DFT results

| Compound | Symmetry | Case | Method | Remark | Result |
|---|---|---|---|---|---|
| MnGeO4 | Cmmm | temperature: 300 | Boltzmann equation in r²SCAN | without scattering by spins | isotropic average of the lattice thermal conductivity at room temperature at the r2SCAN level 45.7 W/(m·K); r2SCAN BTE phonon thermal conductivity κ_ph in the direction of poorest heat conduction at room temperature 32.30 W/(m·K); κ_L,max/κ_L,min at room temperature (r2SCAN, BTE) 2.02 |
| NbKO2 | P6_3/mmc | temperature: 300 | Boltzmann equation in r²SCAN | - | isotropic average of the lattice thermal conductivity at room temperature at the r2SCAN level 27.4 W/(m·K); r2SCAN BTE phonon thermal conductivity κ_ph in the direction of poorest heat conduction at room temperature 10.12 W/(m·K); κ_L,max/κ_L,min at room temperature (r2SCAN, BTE) 3.56; average frequency-normalised phonon linewidth at room temperature (Boltzmann transport, r2SCAN) 0.68 %; off-diagonal share of the lattice thermal conductivity at room temperature from r2SCAN Boltzmann transport 0.35 % |